## monoclinic InGaZnO4 (indium gallium zinc oxide) (P2/m), Ga_{Zn}-V_{Zn} pair, Ga and Zn ordered in rows, charge -1, atom: O with 3 In at 2.09 to 2.10 Å, 2.0 Å from the defect
r2SCAN ΔSCF results
remark: such values missed their lab check
O 1s XPS chemical shift vs. the equivalent site in the defect-free crystal: -1.17 eV
ΔEB(O 1s) relative to the perfect-crystal O site average: -1.41 eV
initial-state term of ΔEB(O 1s) (defective minus perfect crystal, same site): -1.12 eV
final-state relaxation contribution to the O 1s BE shift from the perfect-lattice value at the same site: -0.05 eV